Simulation summary

mBEEF gives V6IrAl [#200] a density of states N(E) averaged over approximately E_F ± 0.4 eV of 0.873 states/eV per atom.
vdW-DF3-opt2 predicts that a neutral Cl vacancy in ScHCl [R-3m] (24-atom cell) has a density of states N(E) averaged over approximately E_F ± 0.4 eV of 0.243 states/eV per atom.